Simulation summary

Formula & Symmetry & System & Method & Remark & Result \\
\hline
baddeleyite-type HfO2 & - & (F_O + Si_Hf) complex, charge 0, spin 1/2, on the O site with 3 Hf at a mean 2.08 Å, about C1 symmetry, nucleus: O with 1 Si at 1.68 Å and 2 Hf at 2.10 to 2.18 Å, 1.68 Å from the atom with the most spin & PBEsol on HSE06 geometries & - & isotropic ¹⁷O hyperfine coupling a -45.2 MHz; axial ¹⁷O hyperfine coupling b (A∥ = a + 2b) -7.54 MHz; quadrupole coupling eQVzz/h of ¹⁷O -2.87 MHz; net spin on the atom (in its Voronoi cell) 0.050 electrons \\
θ-Al2O3 & C2/m & N on O's site next to N on O's site, charge +1, spin 1/2, on the O site with 3 Al at a mean 1.79 Å and the O site with 3 Al at a mean 1.79 Å, about C2h symmetry, nucleus: O with 3 Al at 1.76 to 1.88 Å, 2.96 Å from the atom with the most spin, mean of 4 alike & r2SCAN on HSE06 geometries & this charge is never the stable one; in a test radical the isotropic part was over 25% off the all-electron value & isotropic ¹⁷O hyperfine coupling a -1.14 MHz; axial ¹⁷O hyperfine coupling b (A∥ = a + 2b) -1.73 MHz \\